Q: What does rev-vdW-DF2 give for the (110) tetragonal GaSnTe2 surface in #123 (thickness t = 6.1 Å)?
A: The D(E) averaged from about 0.2 eV below to about 0.2 eV above EF is 0.494 states/eV per atom.

Task: estimate the LDA result for the (10-11) AlB2-type MoB2 surface (thickness t = 8.2 Å).
Answer: D(E) averaged from about 0.2 eV below to about 0.2 eV above EF 0.472 states/eV per atom